InAuS₃ (C2/c, no. 15) was studied in HSE06@PBE, where its calculated band gap equals 1.30 eV.
Within r2SCAN+D3(BJ), Mo3SnS8 (P-6m2) (-0.5% biaxial strain in the (0001) plane) is found to have a calculated band gap of 0.20 eV.
SrLaSn₂O₆ (R32, no. 155) was studied in r2SCAN, where its calculated band gap equals 0.00 eV.
WMo3O12 (Pm) was studied in rVV10, where its calculated band gap equals 1.44 eV.